According to r2SCAN+SOC, Sn5Bi3 in R3m, No. 160 has an electronic density of states near the Fermi level (within about 0.2 eV) of 0.462 states/eV per atom.